Computed values

According to DD-PBE0 on HSE06 geometries, the (Hf_In + V_In) complex in cubic In2O3 (charge -1, spin 1/2, on the In site with 6 O at a mean 2.18 Å and the In site with 6 O at a mean 2.19 Å, about C1 symmetry, nucleus: In with 6 O at 2.14 to 2.20 Å, 4.5 Å from the atom with the most spin) (remark: this charge is never the stable one) has a quadrupolar coupling constant CQ of ¹¹⁵In of 149 MHz and a spin-up minus spin-down electron count in the atom's Voronoi cell of 0.000 electrons.